DFT results

single Zr atom adsorbed on monolayer MoS$_{2}$
functional: r²SCAN+rVV10
remark: this method missed its lab check on metal adatoms; the adatom is metastable, as it's lower once it enters or rearranges the surface
E$_{ads}$ (vs. isolated atom, negative = bound): -2.912 eV